Compound; Symmetry; measured; Method; Bulk elastic modulus [GPa]
ZrGeO4; I41md; ZrGeO4 (I41/a): bulk modulus 238 GPa; MACE-MPA-0 (machine-learned potential); 179
TiZnAl2; I4/mmm; -; SevenNet-l3i5 (machine-learned potential); 100
C3BrN; P21/m; -; rVV10; 16
Sr2SeS2; C2/m; -; PET-MAD-S 1.6 (machine-learned potential); 47
Cu6Si2N; Fm-3m; -; PET-OMAD-S (machine-learned potential); 150
Hf3Rh; Fm-3m; -; PET-OMat-S (machine-learned potential); 123
NbTiMo4; Cmmm; -; SevenNet-l3i5 (machine-learned potential); 211
Sn3Ge3S3TeSe2; Cm; -; PET-MAD-S 1.6 (machine-learned potential); 27
InSnGaF6; P3; -; rVV10; 22
CsCl-type IrGa; Pm-3m; -; PET-OMAD-S (machine-learned potential); 220
CsLiBr2; P4/mmm; -; DFT (PBEsol); 15
Sn5Se6; C2/m; -; DFT (PBEsol); 44
MgZn2WN4; I-42m; -; DFT (PBEsol); 151
PbGe5; P3m1; -; PET-OMat-S (machine-learned potential); 47
Hg2InAlCl4; Cm; -; DFT (PBEsol); 10
Li2MgTiSe4; P2/m; -; PET-OMAD-S+D3(BJ) (machine-learned potential); 53
YScP2; R-3m; -; DFT (PBEsol); 97
NaCl-type YAs; -; -; DFT (PBEsol); 83
Sr2HfZrO6; Cm; -; DFT (PBEsol); 118
CaAg2Ga3; P6/mmm; -; DFT (PBEsol); 74
YPtInAl4; P4/mmm; -; DFT (PBEsol); 97
SrAl2Te4; Cccm; -; PET-OMat-S (machine-learned potential); 22
MgCdSi2SbAs3; P1; -; DFT (PBEsol); 60
LiYRhP; F-43m; -; PET-MAD-S 1.6 (machine-learned potential); 123
Bi3SbTe4Br4; Cm; -; MACE-MPA-0+D3(BJ) (machine-learned potential); 20
K2Mg2PSb; P4mm; -; DFT (PBEsol); 27
WNbC; P-3m1; -; PET-MAD-S 1.6 (machine-learned potential); 264
Zr4AlSn; I422; -; PET-OMat-S (machine-learned potential); 102
In4Ga2P3As3; Pmm2; -; DFT (PBEsol); 65
AgTaW2Mo4; P4/mmm; -; DFT (PBEsol); 258
PtNiAl2; Cm; -; MACE-MPA-0 (machine-learned potential); 162
CdIn2SeTe3; P1; -; DFT (PBEsol); 26